DFT results

Task: estimate the rVV10 result for V₂HfO₄ (I4₁/amd, tetragonal).
Answer: magnetization M 0.00 μB/atom